Computed values

HSE06 on r2SCAN geometries (VASP) predicts that C on P's site at the coherent twin boundary on (111) in GaP (F-43m) (a rotation twin, charge -1, relative to its site in the bulk on the polar fault's lower-energy side) (remark: not checked against measurements; uncertain by about 0.005 eV from the potential step across the fault) has a site energy (1.2 Å from the fault's middle towards the cation face, in hexagonal stacking) of 0.033 eV, a site energy (2.0 Å from the fault's middle towards the anion face, in cubic stacking) of 0.017 eV and a site energy (5.1 Å from the fault's middle towards the anion face, in cubic stacking) of 0.001 eV. r2SCAN+rVV10 on rescaled rev-vdW-DF2 geometries gives Ag in place of one Ru atom 2.2 Å below the Ru/Si-terminated CsCl-type RuSi(110) surface (remark: the same calculation in rev-vdW-DF2 missed its lab check on pure metals) a substitution energy (Ag taken from solid Ag, Ru returned to solid Ru) of 2.85 eV. HSE06 gives oxygen interstitial defect in amorphous In-Ga-Zn oxide of metal composition In:Ga:Zn = 10:1:1 (site that forms a peroxide in charge state 0, with O–In bond lengths of 2.13 and 2.20 Å for one O and 2.14, 2.29 and 2.47 Å for the other) (remark: a learned potential made the glass; not checked against measurements, and a related check on crystals missed; the RPA puts such levels lower in energy; one site in one model) a transition level below conduction band (0/-2) of 0.75 eV. transition-state theory on ωB97M-V//r2SCAN+rVV10 predicts that the reaction Ru(tmm)(CO)3 → Ru(tmm)(CO)2* + CO (Ru(tmm)(CO)3 = tricarbonyl(trimethylenemethane)ruthenium) at a full inhibitor layer of 3-hexyne (bound by hexyne + H* → C6H11*; 2.5 per nm²) on amorphous HfO2 with 6.7 OH per nm² (1.19 nm² cell, gas at 10 Pa) (remark: not checked against measurements; a higher saddle may lie on the way; from a constrained structure, not a true saddle; one patch of a glass that a learned potential made; with estimated vibrations) has a log10 of the rate constant of the reaction from the adsorbed state in s⁻¹ (250 °C) of -20.7. transition-state theory on r2SCAN+rVV10 gives the reaction Si-N + H2O → Si-OH + H-N of one molecule with one Si-N bond in non-crystalline Si$_{4}$O$_{5}$N$_{2}$ (one site chosen for a low TS energy: bond length 1.75 Å, Si under attack bound to 2 O and 2 N, departing N bound to 3 Si at 115° and 129° from the bond) (remark: not checked against measurements; a learned potential made the glass; may be several orders of magnitude too high; the attacked bond doesn't fully break; no tunnelling or back reaction) a log10 of the rate constant in s⁻¹ (once the molecule is beside the bond, 25 °C) of 4.2 and a log10 of the rate per bond in s⁻¹ (in equilibrium with the gas at 1 bar, 25 °C) of 4.2. r2SCAN+rVV10 predicts that the reaction CH3S* + H2 → MeSH + H* at a full inhibitor layer of methanethiol (bound by MeSH → CH3S* + ½ H2; 6.1 per nm²) on Cu(111) (clean surface) (in-plane cell area 1.48 nm²) has a Bader charge of the reacting S atom at the transition state of -0.32 e. r2SCAN+rVV10 predicts that a C atom (bonded to H, 2 C and Ru, and to Ru of the surface) of intact adsorbed Ru(EtCp)2 on Ru(0001), with a quarter layer of O in hcp hollows (2×2) (coverage 0.99 per nm²) has a bond length C-H of 1.14 Å, a bond length C-C of 1.45 Å, a bond length C-Ru of 2.17 Å, a bond length C-Ru (to the surface) of 2.34 Å and a height above the adsorbate-free surface's top heavy atom of 1.1 Å. PBEsol gives wurtzite-phase Ga$_{0.75}$Sc$_{0.25}$N in which 2.08% vacancies on the cation sublattice are compensated by 2.08% vacancies on the nitrogen sublattice (σ = 0, monodomain, single SQS configuration, Ga$_{35}$Sc$_{12}$N$_{47}$) (remark: the same calculation in r2SCAN+rVV10 missed its lab check) a piezoelectric constant d33 of 8.3 pm/V, a piezoelectric constant d31 of -3.2 pm/V, a piezoelectric constant d15 of -3.7 pm/V and a piezoelectric constant d33,f of a clamped film (along c) of 5.69 pm/V. transition-state theory on optB88-vdW//r2SCAN+rVV10 predicts that the reaction N-H* + TiCl4 → N-TiCl3* + HCl at a full inhibitor layer of acetic acid (bound by AcOH + NH2* → C2H3O2* + NH3; 4.3 per nm²), less one molecule per cell, on amorphous Si3N4 with 4.3 NH2 and 4.3 NH per nm² (1.16 nm² cell, gas at 10 Pa) (remark: not checked against measurements; its edge-sharing tetrahedra may be unusually reactive; one patch of a glass that a learned potential made; the slab has a lower form; with estimated vibrations) has a log10 of the net rate per site in s⁻¹, ignoring competing reactions (150 °C) of -2.0, a log10 of the net rate per site in s⁻¹, ignoring competing reactions (250 °C) of 0.8 and a log10 of the net rate per site in s⁻¹, ignoring competing reactions (350 °C) of 1.2. RPBE-D3//r2SCAN+rVV10 predicts that NiCp2 adsorbed on Si(100)-(2×1), with one OH and one H on each dimer, and every OH on the same side of the row (coverage 0.85 per nm², reacted: 2 of its C on 1 Si, inserted into a surface bond, and in the adsorbate 2 Ni-C bonds opened, and in the surface 1 Si-Si bond opened) (remark: not checked against measurements; other products may be lower) has a reactive adsorption energy from the gas (negative if exothermic) of -0.94 eV. rev-vdW-DF2 gives atomic Ru surface species on the Al-terminated (100) face of RuAl (remark: this method missed its lab check) a formation energy (against Ru(s)) of 1.54 eV. RPBE ΔSCF on r2SCAN+rVV10 geometries gives a surface Mo atom (bonded to 10 Mo, and to N and C of the adsorbate; 0.1 Å above the adsorbate-free surface's top heavy atom) beside the adsorbed product of the step NMe2* → MeN=CH2* + H* (earlier: NMe2 is adsorbed alone) on bare Mo(110) slab (surface coverage 0.89 nm⁻²) (remark: its lab check passed, but had no case like this; the product may have lower forms) a core-level Mo 3d5/2 binding energy (from the Fermi level, calibrated to one measured line) of 227.88 eV and a core-level Mo 3d5/2 binding-energy shift (relative to the substrate's own line) of -0.01 eV. PBEsol on r2SCAN+rVV10 geometries predicts that Sc_Ga–V_N complex at the 180° (21$\bar{3}$0) domain wall in wurtzite GaN (IDB* structure, kink-kink separation 2.5 cells, kink-mediated wall motion using the existing kinks, charge q = +1, defect at (0.333, 0.667, 0) + (-0.333, 0.333, 0) in nonpolar-parent fractional coordinates, areal density 1/(87 Å²) on the wall) (remark: not checked against measurements; uncorrected for its images' field, which can attract the wall) has a binding energy to the wall (positive if they attract) of 0.452 eV and a size of its energy difference between the two domains of 0.001 eV. r2SCAN+rVV10 predicts that Pt/Ru(2 ML)/Pt(111) with the overlayer pseudomorphic, single adatom (remark: not checked against measurements; the added element's arrangement is assumed) has a hopping diffusion barrier in the easiest direction of 0.486 eV. ωB97M-V//ωB97X-D3(BJ) gives dissociative electron capture by SiF$_{3}$(NH$_{2}$) in the gas phase giving SiF$_{3}$ + NH$_{2}$⁻ (remark: not checked against measurements) a thermochemical threshold energy at 0 K of 4.48 eV. harmonic transition-state theory on r2SCAN+rVV10//rev-vdW-DF2 predicts that the reaction Hf(NH3)* → Hf* + NH3* on Hf/N-terminated HfN(100) (remark: the same calculation in rev-vdW-DF2 missed its lab check on barriers; the program warned about an electronic state) has a log10 of the forward rate constant in s⁻¹ (200 °C) of 5.2, a log10 of the forward rate constant in s⁻¹ (300 °C) of 6.4, a log10 of the forward rate constant in s⁻¹ (400 °C) of 7.2 and a log10 of the backward rate constant in s⁻¹ (300 °C, per site at unit coverages) of 7.5.